Computed values

Task: estimate the DFT-r2SCAN result for a substitutional nitrogen impurity (N_O) in low-density (4.75 g cm⁻³) amorphous InGaZnO4 (O site, original bond lengths Ga–O 1.88 Å, Zn–O 2.01 Å, In–O 2.26 and 2.45 Å) (remark: a learned potential made the glass; not checked against measurements, and a related check on crystals missed; the RPA puts such levels lower in energy; one site in one model).
Answer: Ec − ε(+/-) 0.64 eV